Computed values

Calculations on GaAl2BN4 in R3m with PET-OMat-S (machine-learned potential) (remark: without LO-TO splitting) yield a top optical phonon of 1086 cm⁻¹.
Calculations on Be4Zn4S5Se3 in P3m1 with PBEsol (remark: without LO-TO splitting) yield a top optical phonon of 618 cm⁻¹.
Calculations on Ni4InSb in C2/m (at the lattice parameters of Ni4AgSb) with r2SCAN (remark: without LO-TO splitting) yield a top optical phonon of 274 cm⁻¹.
Calculations on B4N3As in P3m1 (-1.2% isotropic strain within the (0001) plane) with BLYP yield a volume of 7.9 Å³ per atom.